DFT results

RPBE//rev-vdW-DF2 gives the reaction CHCHCHCC* + O* → CCHCHCC* + OH* on Ir(100) (remark: a lower minimum lies just before the saddle) a reaction barrier referenced to the separately adsorbed reactants of 0.60 eV.
r²SCAN+rVV10//rev-vdW-DF2 gives the reaction HfCp2NCl* + H* → HfCp2N* + HCl* on Hf/N-terminated HfN(100) (remark: the same calculation in rev-vdW-DF2 missed its lab check; a much lower path may exist; only an estimate, as no saddle converged; a reactant or product has no intact minimum) a reaction barrier referenced to the separately adsorbed reactants of 3.68 eV.
rev-vdW-DF2 predicts that the step H₂* + I* → HI* + H* on Mo(321) with a preadsorbed I coverage of 6.3 nm⁻² (supercell area of 1.11 nm²) (remark: this method missed its lab check on clean surfaces' barriers; an adsorbed state may be short-lived; only an estimate, as no saddle converged) has a reaction barrier referenced to the separately adsorbed reactants of 1.53 eV and a reverse Ea relative to isolated adsorbed products of 0.83 eV.
optB88-vdW//rev-vdW-DF2 gives the surface reaction H₂O(ads) + Cl(ads) → HCl(ads) + OH(ads) on Rh(211) bearing 5.6 preadsorbed Cl per nm² (supercell area of 1.07 nm²) (remark: the same calculation in rev-vdW-DF2 missed its lab check on clean surfaces' barriers) a reaction barrier referenced to the separately adsorbed reactants of 1.45 eV, a reverse Ea relative to isolated adsorbed products of 0.54 eV and an ETS(covered) − ETS(clean), both relative to the gas phase of 1.13 eV.
rev-vdW-DF2 gives the conversion of adsorbed Pt(C₂H₅)F₅ and adsorbed hydrogen into adsorbed PtF₅ and adsorbed C₂H₆ on Pt(111) (remark: this method missed its lab check; only an estimate, as no saddle converged) a reaction barrier referenced to the separately adsorbed reactants of 1.79 eV.
rev-vdW-DF2 gives the reaction Ti(CH3)Cl3* + H* → TiCl3* + CH4* on Si/Ti-terminated Ti5Si3(0001) (remark: this method missed its lab check; the program warned about an electronic state; a much lower path may exist) a reaction barrier referenced to the separately adsorbed reactants of 1.96 eV.
rev-vdW-DF2 gives the reaction Al(CH3)2Cl* + CuCl* → Al(CH3)2Cl2* + Cu* on Al/Cu-terminated θ-CuAl2(101) (remark: this method missed its lab check; the surface itself rearranges; the path's real top is probably higher; only an estimate, as no saddle converged) a reaction barrier referenced to the separately adsorbed reactants of 0.45 eV.
r²SCAN+rVV10//rev-vdW-DF2 predicts that the surface reaction Ru(CO)₅(ads) + O(ads) → Ru(CO)₄(ads) + CO₂(ads) on Ru(0001) bearing 10.1 preadsorbed O per nm² (supercell area of 1.59 nm²) (remark: the same calculation in rev-vdW-DF2 missed its lab check on clean surfaces' barriers; an adsorbed state may be short-lived; the path may rise further; only an estimate, as no saddle converged) has a reaction barrier referenced to the separately adsorbed reactants of 1.99 eV.
optB88-vdW//rev-vdW-DF2 gives the elementary step Al(CH₃)₂Cl₂(ads) + Cu(ads) → Al(CH₃)Cl₂(ads) + Cu(CH₃)(ads) on η2-CuAl(001) (Al/Cu termination, axes b < c < a) (remark: the same calculation in rev-vdW-DF2 missed its lab check; the saddle is only one stage's, and another may be higher; DFT didn't follow the whole path) a reaction barrier referenced to the separately adsorbed reactants of 0.84 eV.
optB88-vdW//rev-vdW-DF2 gives the reaction Ni(EtCp)* + H* → Ni* + EtCpH* on Al-terminated NiAl(100) (EtCpH: 1-ethylcyclopentadiene) (remark: the same calculation in rev-vdW-DF2 missed its lab check; the saddle is only one stage's, and another may be higher; DFT didn't follow the whole path; the saddle is mainly another motion than the bond's breaking) a reaction barrier referenced to the separately adsorbed reactants of 1.76 eV.
RPBE//rev-vdW-DF2 predicts that the reaction NiCp(NO)* + H* → Ni(NO)* + CpH* on Ni(111) (remark: the path's real top is probably higher; only an estimate, as no saddle converged) has a reaction barrier referenced to the separately adsorbed reactants of 1.70 eV.
r²SCAN+rVV10//rev-vdW-DF2 gives the reaction Ni(tmeda)Cl2* + Al(N(CH3)2)2* → Ni(tmeda)Cl* + Al(N(CH3)2)2Cl* on Al-terminated Ni2Al3(10-11) (tmeda: tetramethylethylenediamine) (remark: the same calculation in rev-vdW-DF2 missed its lab check) a reaction barrier referenced to the separately adsorbed reactants of 0.66 eV.